- CaGaGe (P63/mmc): r2SCAN, from the optical spectrum Drude plasma frequency 2.24 eV
- ZrCoSi (Pnma): r2SCAN, from the optical spectrum Drude plasma frequency 1.86 eV
- Y3MgAl2 (P-3m1): r2SCAN+rVV10, from the optical spectrum Drude plasma frequency 2.69 eV
- HoCo2Si2 (I4/mmm): r2SCAN+rVV10, from the optical spectrum Drude plasma frequency 4.12 eV
- Zr5In4Al (P4/m): r2SCAN, from the optical spectrum Drude plasma frequency 4.76 eV
- Ga11Se16 (P-4m2): r2SCAN, from the optical spectrum Drude plasma frequency 2.20 eV
- La5Te7 (C2/m): r2SCAN, from the optical spectrum Drude plasma frequency 1.57 eV
- SnTe2 (P-3m1): r2SCAN, from the optical spectrum Drude plasma frequency 6.40 eV
- Mn2Ni5Ge (Pbam): r2SCAN, from the optical spectrum Drude plasma frequency 3.93 eV
- AcNiZn2 (Pnma): r2SCAN, from the optical spectrum Drude plasma frequency 2.90 eV
- Hf3C2O (C2/m), wavelength: 633, thickness: 10: r2SCAN, from the optical spectrum Drude plasma frequency 4.60 eV
- pyrochlore Ca2Ir2O7: r2SCAN, from the optical spectrum Drude plasma frequency 2.28 eV
- TiMo7 (P4/mmm): r2SCAN, from the optical spectrum Drude plasma frequency 6.71 eV
- Sc4CoNi2 (R-3m): r2SCAN, from the optical spectrum Drude plasma frequency 3.42 eV
- La4GeTe3 (Cmmm), wavelength: 633, thickness: 10: PBEsol, from the optical spectrum Drude plasma frequency 3.29 eV
- Pd3C (R-3c): r2SCAN, from the optical spectrum Drude plasma frequency 3.93 eV
- V3Fe (Pm-3n): r2SCAN, from the optical spectrum Drude plasma frequency 2.62 eV
- ordered Ta0.5Nb1.5GaC (P3m1): r2SCAN, from the optical spectrum Drude plasma frequency 4.63 eV
- Ba2ZnIn7 (P-4m2): r2SCAN+rVV10, from the optical spectrum Drude plasma frequency 3.97 eV
- Ba2Ta15O32 (R-3): r2SCAN, from the optical spectrum Drude plasma frequency 0.62 eV
- ZrNb2C (Cmmm): r2SCAN, from the optical spectrum Drude plasma frequency 4.00 eV
- inverse Heusler Fe2CoAl: r2SCAN, from the optical spectrum Drude plasma frequency 6.35 eV
- Y2AgAl3 (Cm), wavelength: 633, thickness: 10: PBEsol, from the optical spectrum Drude plasma frequency 3.32 eV
- V5Ge2B (I4/mcm): r2SCAN, from the optical spectrum Drude plasma frequency 2.65 eV
- ZrMoAl (Cmcm): r2SCAN, from the optical spectrum Drude plasma frequency 3.25 eV
- NbWB (Cmcm): r2SCAN, from the optical spectrum Drude plasma frequency 4.55 eV
- Sr2AgIn3 (P3m1): r2SCAN, from the optical spectrum Drude plasma frequency 3.78 eV
- SrBiSb (P21/m): r2SCAN+rVV10, from the optical spectrum Drude plasma frequency 1.71 eV
- bcc Bi: r2SCAN+rVV10, from the optical spectrum Drude plasma frequency 10.57 eV
- Cr5B3 (I4/mcm): r2SCAN, from the optical spectrum Drude plasma frequency 4.58 eV
- Ti2NbPd (Fm-3m): r2SCAN+rVV10, from the optical spectrum Drude plasma frequency 4.45 eV
- Rh3P2 (P-4m2): r2SCAN+rVV10, from the optical spectrum Drude plasma frequency 3.70 eV